Computed values

gaseous BH2(NH3)⁺, singlet, cation of: amminedihydridoboron / ωB97X-D3(BJ) / q_Hirshfeld(B) 0.37 e / Hirshfeld charge of each terminal hydrogen attached directly to the central boron 0.00 e / net Hirshfeld charge on coordinated NH₃ 0.64 e
gaseous BH(OMe)2, name: dimethoxyborane / ωB97X-D3(BJ) / q_Hirshfeld(B) 0.24 e / net Hirshfeld charge on the single-atom hydrogen ligand of the central boron -0.06 e / net charge of each methoxo ligand from Hirshfeld analysis -0.10 e
gaseous BHEt⁺, singlet, cation of: ethylhydridoboron / ωB97X-D3(BJ) / q_Hirshfeld(B) 0.60 e / net Hirshfeld charge on the single-atom hydrogen ligand of the central boron 0.07 e / total Hirshfeld charge of the C₂H₅ ligand 0.33 e
gaseous BHEt⁻, singlet, anion of: ethylhydridoboron / ωB97X-D3(BJ) (remark: a ground state's spin is unsure) / q_Hirshfeld(B) -0.47 e / net Hirshfeld charge on the single-atom hydrogen ligand of the central boron -0.15 e / total Hirshfeld charge of the C₂H₅ ligand -0.38 e
gaseous BCl(NMe2)⁻, singlet, anion of: chloro(dimethylamido)boron / ωB97X-D3(BJ) / q_Hirshfeld(B) -0.36 e / q_Hirshfeld(Cl) -0.34 e / partial charge of the N(CH₃)₂ ligand by Hirshfeld partitioning -0.31 e
gaseous BBr3(SMe2), name: tribromo(dimethyl sulfide)boron / ωB97X-D3(BJ) / q_Hirshfeld(B) -0.01 e / Hirshfeld (stockholder) charge of each Br atom -0.13 e / Hirshfeld charge on the dimethyl sulfide ligand 0.41 e
gaseous BHI⁻, singlet, anion of: hydridoiodoboron / ωB97X-D3(BJ) / q_Hirshfeld(B) -0.41 e / q_Hirshfeld(H) -0.14 e / q_Hirshfeld(I) -0.45 e
gaseous BCl2, name: boron dichloride / ωB97X-D3(BJ) / q_Hirshfeld(B) 0.08 e / Hirshfeld (stockholder) charge of each Cl atom -0.04 e / Hirshfeld spin population ρ_spin(B) 0.74 / unpaired spin population on each chlorine from Hirshfeld analysis 0.13
gaseous BMe2(NHtBu)⁺, doublet, cation of: (tert-butylamino)dimethylborane / ωB97X-D3(BJ) / q_Hirshfeld(B) 0.27 e / Hirshfeld charge on each CH3 ligand 0.05 e / Hirshfeld charge on the tert-butylamido ligand 0.62 e / Hirshfeld spin population ρ_spin(B) 0.04 / Hirshfeld spin on each CH₃ ligand 0.06 / Hirshfeld spin population on the tert-butylamido ligand 0.85
gaseous B(allyl)Me2, name: (allyl)dimethylborane / ωB97X-D3(BJ) / q_Hirshfeld(B) 0.20 e / Hirshfeld partial charge on the allyl moiety -0.08 e / Hirshfeld charge on each CH3 ligand -0.06 e
gaseous BCl2(NSi2H6)⁻, doublet, anion of: dichloro(disilylamino)borane / ωB97X-D3(BJ) (remark: the ion is at best metastable) / q_Hirshfeld(B) -0.03 e / least positive Hirshfeld partial charge among the chlorine atoms -0.26 e / max. Hirshfeld charge on one Cl atom -0.24 e / Hirshfeld charge on the disilylamido ligand -0.47 e / Hirshfeld spin population ρ_spin(B) 0.57 / least positive Hirshfeld spin population of any chlorine atom 0.10
gaseous BCl(OEt)⁻, singlet, in loosely held pieces, anion of: chloro(ethoxo)boron / ωB97X-D3(BJ) / q_Hirshfeld(B) -0.10 e / q_Hirshfeld(Cl) -0.80 e
gaseous BMeBr2, name: dibromo(methyl)borane / ωB97X-D3(BJ) / q_Hirshfeld(B) 0.14 e / Hirshfeld charge of the methyl ligand -0.03 e / Hirshfeld (stockholder) charge of each Br atom -0.05 e
gaseous BMe(NH2)2⁺, doublet, cation of: diamino(methyl)borane / ωB97X-D3(BJ) / q_Hirshfeld(B) 0.26 e / Hirshfeld charge of the methyl ligand 0.04 e / partial charge carried by each NH₂ moiety in the Hirshfeld scheme 0.35 e / Hirshfeld spin population ρ_spin(B) -0.01 / Hirshfeld spin population ρs(CH₃) -0.01 / integrated Hirshfeld spin density on each amido ligand 0.52
gaseous BMe, name: methylboron / ωB97X-D3(BJ) / q_Hirshfeld(B) 0.00 e / Hirshfeld charge of the methyl ligand 0.00 e
gaseous BBr3⁺, doublet, cation of: boron tribromide / ωB97X-D3(BJ) / q_Hirshfeld(B) 0.15 e / least positive Hirshfeld partial charge among the bromine atoms 0.18 e / max. Hirshfeld charge on one Br atom 0.34 e / Hirshfeld spin population ρ_spin(B) 0.02 / least positive Hirshfeld spin population of any bromine atom 0.00 / maximum Hirshfeld Nα − Nβ on one Br atom 0.49
gaseous BCl3⁺, doublet, cation of: boron trichloride / ωB97X-D3(BJ) / q_Hirshfeld(B) 0.24 e / least positive Hirshfeld partial charge among the chlorine atoms 0.15 e / max. Hirshfeld charge on one Cl atom 0.31 e / Hirshfeld spin population ρ_spin(B) 0.02 / least positive Hirshfeld spin population of any chlorine atom 0.00 / maximum Hirshfeld Nα − Nβ on one Cl atom 0.49
gaseous BBr⁺, doublet, cation of: boron monobromide / ωB97X-D3(BJ) / q_Hirshfeld(B) 0.56 e / q_Hirshfeld(Br) 0.44 e / Hirshfeld spin population ρ_spin(B) 0.92 / Hirshfeld spin population ρ_spin(Br) 0.08
gaseous BMe(OMe)⁺, singlet, cation of: methoxo(methyl)boron / ωB97X-D3(BJ) / q_Hirshfeld(B) 0.52 e / Hirshfeld charge of the methyl ligand 0.21 e / Hirshfeld charge of the OMe group 0.27 e
gaseous BF3(NHMe2)⁺, doublet, in loosely held pieces, cation of: (dimethylamine)trifluoroboron / ωB97X-D3(BJ) / q_Hirshfeld(B) 0.46 e / least positive Hirshfeld partial charge among the fluorine atoms -0.14 e / max. Hirshfeld charge on one F atom -0.12 e / Hirshfeld spin population ρ_spin(B) 0.00 / unpaired spin population on each fluorine from Hirshfeld analysis 0.00
gaseous B(OiPr)3, name: triisopropoxyborane / ωB97X-D3(BJ) / q_Hirshfeld(B) 0.28 e / Hirshfeld charge on each isopropoxo ligand -0.09 e
gaseous BF3(NCMe)⁻, doublet, anion of: (acetonitrile)trifluoroboron / ωB97X-D3(BJ) / q_Hirshfeld(B) 0.20 e / Hirshfeld (stockholder) charge of each F atom -0.28 e / Hirshfeld charge on the acetonitrile ligand -0.38 e / Hirshfeld spin population ρ_spin(B) 0.05 / unpaired spin population on each fluorine from Hirshfeld analysis 0.00 / Hirshfeld spin population on the acetonitrile ligand 0.94
gaseous B(tBu)Cl2, name: (tert-butyl)dichloroborane / ωB97X-D3(BJ) / q_Hirshfeld(B) 0.17 e / Hirshfeld charge on the tert-butyl group -0.03 e / Hirshfeld (stockholder) charge of each Cl atom -0.07 e
gaseous BClI2⁻, doublet, anion of: chlorodiiodoborane / ωB97X-D3(BJ) / q_Hirshfeld(B) -0.17 e / q_Hirshfeld(Cl) -0.24 e / Hirshfeld (stockholder) charge of each I atom -0.29 e / Hirshfeld spin population ρ_spin(B) 0.64 / Hirshfeld spin population ρ_spin(Cl) 0.11 / unpaired spin population on each iodine from Hirshfeld analysis 0.13